Computed values

DFT-r2SCAN run on Ag₂CdPbS₂Se₂ [No. 42] finished: unit cell dimension a = 8.318 Å, cell length b = 8.535 Å, c-axis lattice parameter = 12.17 Å, mass density = 5.822 g/cc, mean NN distance = 2.564 Å
DFT-r2SCAN run on NaAlSnTeSe₃ [No. 1], 6 GPa finished: unit cell dimension a = 6.399 Å, cell length b = 6.276 Å, c-axis lattice parameter = 6.662 Å, mass density = 4.992 g/cc, mean NN distance = 2.480 Å, shortest center-to-vertex distance in the Sn coordination polyhedron = 2.498 Å